DFT results

formula & symmetry & system & method & hole mass (harmonic mean over directions) [m_e] \\
\hline
LiSr2AuO4 & P4/mmm & +2% biaxial strain in the (001) plane, other dimensions held & mBJ & 1.606 \\